compound; case; method; remark; result
amorphous In-Ga-Zn oxide (In:Ga:Zn = 2:1:2); "H atom (neighbours Ga at 1.59 Å (which has 3 O), Zn at 1.76 Å (3 O); nearest O at 2.61 and 2.67 Å) at an O vacancy with one H 3.3 Å away (charge 0; as H on metal; the missing O was bonded to 1 In, 1 Ga and 1 Zn; the metals nearest to the vacant site are In at 1.7 Å, Zn at 2.1 Å, In at 2.2 Å, Ga at 3.4 Å and In at 3.5 Å)"; r²SCAN; "not checked against measurements; a learned potential made the glass; this form is never the stable one in HSE06"; "isotropic hyperfine constant A_iso of ¹H 2.1 MHz; weakest principal hyperfine coupling to the hydrogen-1 nucleus 1.0 MHz; second-strongest principal hyperfine coupling to the hydrogen-1 nucleus 1.3 MHz; principal ¹H hyperfine coupling constant of greatest magnitude 4.1 MHz"
a-InGaZnO4 (cooling rate 3 K/ps); "H atom (neighbours Ga at 1.68 Å (which has 2 O), In at 1.94 Å (5 O); nearest O at 2.69 and 2.74 Å) at an O vacancy holding one H (charge 0; as H on metal; the missing O was bonded to 2 In and 1 Ga; nearest metals Ga at 1.7 Å, In at 2.0 Å, In at 2.4 Å, Ga at 3.3 Å and Zn at 3.4 Å)"; LAK on r2SCAN geometries; "not checked against measurements; a learned potential made the glass; it may ionize in a larger cell; this form is never the stable one in HSE06"; "isotropic hyperfine constant A_iso of ¹H 39.8 MHz; weakest principal hyperfine coupling to the hydrogen-1 nucleus 33.1 MHz; second-strongest principal hyperfine coupling to the hydrogen-1 nucleus 34.0 MHz; principal ¹H hyperfine coupling constant of greatest magnitude 52.2 MHz"
a-Ga-Zn-O (cation ratio Ga:Zn = 1:2); "H that isn't a hydroxyl's at an O vacancy holding one H (charge 0; with one electron trapped on metals)"; r²SCAN; "not checked against measurements; a learned potential made the glass; such forms are almost never the stable ones; some sites may ionize in a larger cell; some sites aren't minima in HSE06"; "average isotropic ¹H hyperfine coupling constant over 24 sites 59 MHz; A_iso(¹H) (min. of 24 sites) 0.0 MHz; max. a_iso(¹H) over 24 sites 286 MHz; variability (1 SD) of the Fermi contact term of the ¹H hyperfine interaction across 24 sites 73 MHz; isotropic ¹H hyperfine coupling, mean over the 4 sites where it's bonded to 1 Ga 60 MHz; ¹H isotropic hyperfine interaction, mean for the 11 sites bonded to both 1 Ga and 1 Zn 38 MHz"
a-In-Ga-O (cation ratio In:Ga = 1:5); "H atom (neighbours Ga at 1.61 Å (which has 5 O); nearest O at 2.61 and 2.73 Å) at an O vacancy holding one H (charge 0; as H on metal; the missing O was bonded to 3 Ga; nearest metals Ga at 2.1 Å, Ga at 2.3 Å, Ga at 2.5 Å, Ga at 3.2 Å and In at 3.4 Å)"; HSE06 on r2SCAN geometries; "not checked against measurements; a learned potential made the glass; this form is never the stable one in HSE06"; "isotropic hyperfine constant A_iso of ¹H 2.7 MHz; weakest principal hyperfine coupling to the hydrogen-1 nucleus 1.7 MHz; second-strongest principal hyperfine coupling to the hydrogen-1 nucleus 1.7 MHz; principal ¹H hyperfine coupling constant of greatest magnitude 4.7 MHz"
a-In-Zn-O (cation ratio In:Zn = 1:5); "H atom (neighbours Zn at 1.67 Å (which has 3 O), In at 2.22 Å (4 O); nearest O at 2.82 and 2.96 Å) at an O vacancy holding one H (charge 0; as H on metal; the missing O was bonded to 2 In and 1 Zn; nearest metals Zn at 2.0 Å, In at 2.1 Å, In at 2.6 Å, Zn at 2.8 Å and Zn at 3.0 Å)"; r²SCAN; "not checked against measurements; a learned potential made the glass; it may ionize in a larger cell; this form is never the stable one in HSE06"; "isotropic hyperfine constant A_iso of ¹H 136 MHz; weakest principal hyperfine coupling to the hydrogen-1 nucleus 130 MHz; second-strongest principal hyperfine coupling to the hydrogen-1 nucleus 132 MHz; principal ¹H hyperfine coupling constant of greatest magnitude 144 MHz"
amorphous Ga-Zn oxide (Ga:Zn = 5:1); "H atom (neighbours Zn at 1.74 Å (which has 4 O), Ga at 2.03 Å (3 O); nearest O at 2.48 and 2.61 Å; H at 1.82 Å) with the most spin in its sphere at an O vacancy holding two H (charge +1; as two H on metals; the missing O was bonded to 2 Ga and 1 Zn; nearest metals Ga at 1.8 Å, Ga at 2.2 Å, Zn at 2.3 Å, Ga at 2.9 Å and Ga at 3.2 Å)"; HSE06 on r2SCAN geometries; "a learned potential made the glass; the structure isn't a minimum in HSE06; this form is never the stable one in HSE06"; "isotropic hyperfine constant A_iso of ¹H 997 MHz; weakest principal hyperfine coupling to the hydrogen-1 nucleus 994 MHz; second-strongest principal hyperfine coupling to the hydrogen-1 nucleus 998 MHz; principal ¹H hyperfine coupling constant of greatest magnitude 1000 MHz"
a-In-Zn-O (cation ratio In:Zn = 2:1); "H atom (neighbours Zn at 1.77 Å (which has 4 O), In at 2.02 Å (5 O), In at 2.14 Å (4 O); nearest O at 2.35 and 2.55 Å) at an O vacancy with one H 3.1 Å away (charge 0; as H on metal; the missing O was bonded to 3 In and 1 Zn; the metals nearest to the vacant site are In at 1.8 Å, In at 2.2 Å, In at 2.2 Å, In at 3.4 Å and In at 3.5 Å)"; HSE06 on r2SCAN geometries; "not checked against measurements; a learned potential made the glass; the structure isn't a minimum in HSE06; this form is never the stable one in HSE06"; "isotropic hyperfine constant A_iso of ¹H 108 MHz; weakest principal hyperfine coupling to the hydrogen-1 nucleus 105 MHz; second-strongest principal hyperfine coupling to the hydrogen-1 nucleus 107 MHz; principal ¹H hyperfine coupling constant of greatest magnitude 111 MHz"
amorphous indium gallium zinc oxide with an atomic ratio of In:Ga:Zn = 1:3:2; "H atom (neighbours Ga at 1.69 Å (which has 3 O), Ga at 1.73 Å (3 O); nearest O at 2.63 and 2.64 Å) at an O vacancy holding one H (charge 0; as H on metal; the missing O was bonded to 1 In and 2 Ga; nearest metals Ga at 1.8 Å, Ga at 2.0 Å, In at 2.4 Å, Zn at 3.3 Å and In at 3.6 Å)"; LAK on r2SCAN geometries; "not checked against measurements; a learned potential made the glass; this form is never the stable one in HSE06"; "isotropic hyperfine constant A_iso of ¹H 19.2 MHz; weakest principal hyperfine coupling to the hydrogen-1 nucleus 15.4 MHz; second-strongest principal hyperfine coupling to the hydrogen-1 nucleus 16.3 MHz; principal ¹H hyperfine coupling constant of greatest magnitude 25.9 MHz"
amorphous indium gallium zinc oxide with an atomic ratio of In:Ga:Zn = 1:3:6; "H atom (neighbours Zn at 1.73 Å (which has 4 O), In at 2.03 Å (5 O); nearest O at 2.66 and 2.68 Å) at an O vacancy holding one H (charge 0; as H on metal; the missing O was bonded to 3 In and 1 Zn; nearest metals Zn at 2.3 Å, In at 2.3 Å, In at 2.3 Å, In at 2.6 Å and In at 3.0 Å)"; HSE06 on r2SCAN geometries; "not checked against measurements; a learned potential made the glass; it may ionize in a larger cell; this form is never the stable one in HSE06"; "isotropic hyperfine constant A_iso of ¹H 57.2 MHz; weakest principal hyperfine coupling to the hydrogen-1 nucleus 53.3 MHz; second-strongest principal hyperfine coupling to the hydrogen-1 nucleus 54.1 MHz; principal ¹H hyperfine coupling constant of greatest magnitude 64.2 MHz"
amorphous indium gallium zinc oxide with an atomic ratio of In:Ga:Zn = 4:2:3; "H atom (neighbours Zn at 1.57 Å (which has 3 O), In at 2.16 Å (5 O); nearest O at 2.81 and 2.98 Å) at an O vacancy holding one H (charge 0; as H on metal; the missing O was bonded to 3 In and 1 Zn; nearest metals In at 1.9 Å, In at 2.4 Å, Zn at 2.5 Å, In at 2.6 Å and Zn at 3.6 Å)"; r²SCAN; "not checked against measurements; a learned potential made the glass; it may ionize in a larger cell; this form is never the stable one in HSE06"; "isotropic hyperfine constant A_iso of ¹H 94 MHz; weakest principal hyperfine coupling to the hydrogen-1 nucleus 89.0 MHz; second-strongest principal hyperfine coupling to the hydrogen-1 nucleus 90.0 MHz; principal ¹H hyperfine coupling constant of greatest magnitude 101 MHz"
a-In-Ga-O (cation ratio In:Ga = 3:1); "H atom (neighbours Ga at 1.54 Å (which has 3 O); nearest O at 2.26 and 2.53 Å) at an O vacancy with one H 3.9 Å away (charge 0; as H on metal; the missing O was bonded to 1 In and 2 Ga; the metals nearest to the vacant site are Ga at 1.4 Å, In at 2.2 Å, In at 2.5 Å, In at 2.6 Å and In at 3.6 Å)"; r²SCAN; "not checked against measurements; a learned potential made the glass; this form is never the stable one in HSE06"; "isotropic hyperfine constant A_iso of ¹H 19.3 MHz; weakest principal hyperfine coupling to the hydrogen-1 nucleus 17.8 MHz; second-strongest principal hyperfine coupling to the hydrogen-1 nucleus 18.9 MHz; principal ¹H hyperfine coupling constant of greatest magnitude 21.4 MHz"
amorphous indium gallium zinc oxide with an atomic ratio of In:Ga:Zn = 2:1:3; "H atom (neighbours In at 1.90 Å (which has 5 O), In at 2.06 Å (5 O); nearest O at 2.60 and 2.72 Å) at an O vacancy holding one H (charge 0; as H on metal; the missing O was bonded to 1 In and 2 Zn; nearest metals Zn at 1.9 Å, In at 2.2 Å, Zn at 2.2 Å, In at 2.8 Å and Zn at 3.1 Å)"; LAK on r2SCAN geometries; "not checked against measurements; a learned potential made the glass; it may ionize in a larger cell; this form is never the stable one in HSE06"; "isotropic hyperfine constant A_iso of ¹H 84.1 MHz; weakest principal hyperfine coupling to the hydrogen-1 nucleus 80.2 MHz; second-strongest principal hyperfine coupling to the hydrogen-1 nucleus 80.6 MHz; principal ¹H hyperfine coupling constant of greatest magnitude 91.4 MHz"